compound  symmetry  case  theory  remark  electron-phonon interaction constant lambda  electron MFP at 300 K [nm]  experiment
InMgZr2  Pmmm, #47  cell parameters taken from Zr2ZnIn  PBEsol  -  0.339  6.699  -
Ta2ZrTiN4  Pmm2, #25  -  r2SCAN  -  0.510  5.371  -
TiVSiGe3  C2, #5  -  r2SCAN  -  0.243  11.35  -
RuAl3  Pm-3n  -  r2SCAN  -  0.352  8.944  -
body-centered cubic Ta  -  -  PBEsol  -  0.950  3.641  electron–phonon coupling constant = 0.69 (tunnelling)
Ru2Ti2CN  Pm  -  r2SCAN  doubtful  0.761  1.462  -
Cu5Nb  F-43m, #216  cell parameters taken from ZrCu5  r2SCAN  doubtful  0.336  3.542  -
Zr4C3N  Cmmm, #65  -  r2SCAN  -  0.363  11.40  -